DFT results

Task: estimate the HSE06 result for a F dopant on an O site (F_O) in hafnium silicate (space group #141) (q = 0, S = 1/2, approximate Cs symmetry) (remark: this charge is never the stable one).
Answer: net spin on all the F atoms 0.00 electrons, net spin on all the Hf atoms 0.04 electrons, net spin on all the O atoms 0.41 electrons and net spin on all the Si atoms 0.55 electrons

Q: What does r²SCAN ΔSCF on HSE06 geometries give for an Al atom (bonded to 5 O at 1.80 to 1.96 Å; 0.1 Å into the amorphous Al2O3 from the interface) in a stack of a-Al2O3 on a-InGaZnO4 (remark: atoms' shifts narrowly missed their lab check; one small model of the interface; the frozen core made Al's shifts 12% off in test molecules)?
A: The core-level Al 2p binding-energy shift (relative to the mean line inside the amorphous Al2O3) is 0.18 eV.